{"compound": "orthorhombic Fe2Rh5Ge", "space_group": "Pbam, orthorhombic", "method": "r2SCAN meta-GGA", "electrons per atom (filled shells, Ge 4p)": 2.8, "band centre from the Fermi level (filled shells, Ge 4p) [eV]": -4.63}
{"compound": "tetragonal BaMg6Ag2", "space_group": "P4/mmm, tetragonal", "method": "r2SCAN meta-GGA", "electrons per atom (filled shells, Ba 5p)": 6.0, "band centre from the Fermi level (filled shells, Ba 5p) [eV]": -13.82, "electrons per atom (filled shells, Ag 4d)": 9.9, "band centre from the Fermi level (filled shells, Ag 4d) [eV]": -5.05}